Rb4CdBr6 in R-3c by r2SCAN+rVV10 => root-mean-square displacement of rubidium along the c axis at 298 K 0.163 Å, Rb RMS displacement ⊥ c at 298 K 0.175 Å, root-mean-square displacement of cadmium along the c axis at 298 K 0.131 Å, Cd RMS displacement ⊥ c at 298 K 0.138 Å, root-mean-square displacement of bromine along the c axis at 298 K 0.152 Å, Br RMS displacement ⊥ c at 298 K 0.156 Å
CaFeV(P2O7)2 in P1 by r2SCAN+U and HSE06 (remark: signs depend on the cell's orientation) => piezoelectric tensor component e21 0.08 C m⁻², piezoelectric tensor component e22 0.16 C m⁻², piezoelectric tensor component e23 0.06 C m⁻², piezoelectric tensor component e24 -0.25 C m⁻², piezoelectric tensor component e25 -0.07 C m⁻², piezoelectric tensor component e26 -0.07 C m⁻²
ReGaSi in P4/nmm, electron carriers by r2SCAN with spin–orbit coupling (remark: The undoped crystal's own electrons and holes change the coefficient by 10 μV/K or more up to 10¹⁸ per cm³ at 300 K, up to 10¹⁹ at 600 K and up to 10²⁰ at 900 K, and the second set's often at heavier doping and lower temperature too. Those values hang on the gap, and on giving electrons and holes the same relaxation time. HSE06 gives these bands a gap of 0.63 eV) => absolute Seebeck coefficient S(T = 300 K) at doping level N = 1e+18 cm⁻³ -512 uV/K, absolute Seebeck coefficient S(T = 300 K) at doping level N = 1e+19 cm⁻³ -352 uV/K, absolute Seebeck coefficient S(T = 300 K) at doping level N = 1e+20 cm⁻³ -170 uV/K, absolute Seebeck coefficient S(T = 300 K) at doping level N = 1e+21 cm⁻³ -58 uV/K
SrZn2F6 in C2/m by r2SCAN => highest polar LO phonon frequency 487 1/cm
MgZnSe2 in Pmn21, at 300 K by r2SCAN+rVV10 => frequency below which phonons contribute 50% of κL 43 1/cm, frequency below which phonons contribute 90% of κL 93 1/cm
Mg2PSe in R3m by r2SCAN => square root of the per-axis mean-square displacement (MSD) of Mg at 298 K 0.107 Å, square root of the per-axis mean-square displacement (MSD) of P at 298 K 0.094 Å, square root of the per-axis mean-square displacement (MSD) of Se at 298 K 0.095 Å
Rb2Li14Pb3O14 in Immm by r2SCAN => rms displacement of Pb along the a axis at 298 K 0.063 Å, u_rms(Pb) along b at 298 K 0.070 Å, root-mean-square displacement of lead along the c axis at 298 K 0.064 Å, rms displacement of O along the a axis at 298 K 0.081 Å, u_rms(O) along b at 298 K 0.091 Å, root-mean-square displacement of oxygen along the c axis at 298 K 0.091 Å
Tl2Pt2O7 in Fd-3m, holes by HSE06 with spin–orbit coupling => absolute Seebeck coefficient S(T = 600 K) at doping level N = 1e+18 cm⁻³ 627 uV/K, absolute Seebeck coefficient S(T = 600 K) at doping level N = 1e+19 cm⁻³ 429 uV/K, absolute Seebeck coefficient S(T = 600 K) at doping level N = 1e+20 cm⁻³ 238 uV/K, absolute Seebeck coefficient S(T = 600 K) at doping level N = 1e+21 cm⁻³ 94 uV/K
FePd2O6 in P-31m by r2SCAN+rVV10 => F_vib including zero-point energy at 50 K 73 meV atom⁻¹, F_vib including zero-point energy at 100 K 72 meV atom⁻¹, F_vib including zero-point energy at 200 K 65 meV atom⁻¹, F_vib including zero-point energy at 298 K 51 meV atom⁻¹, F_vib including zero-point energy at 600 K -24 meV atom⁻¹, F_vib including zero-point energy at 1000 K -180 meV atom⁻¹
La2Te4SeS in Amm2, evaluated at temperature T = 600 K by r2SCAN+rVV10 => frequency below which phonons contribute 50% of κL 65 1/cm, frequency below which phonons contribute 90% of κL 117 1/cm
HfGeO4 in I41/a by r2SCAN => static dielectric constant 16.2
BaLa2MgO5 in Immm, hole carriers by HSE06 with spin–orbit coupling => absolute Seebeck coefficient S(T = 600 K) at doping level N = 1e+18 cm⁻³ 789 uV/K, absolute Seebeck coefficient S(T = 600 K) at doping level N = 1e+19 cm⁻³ 591 uV/K, absolute Seebeck coefficient S(T = 600 K) at doping level N = 1e+20 cm⁻³ 393 uV/K, absolute Seebeck coefficient S(T = 600 K) at doping level N = 1e+21 cm⁻³ 200 uV/K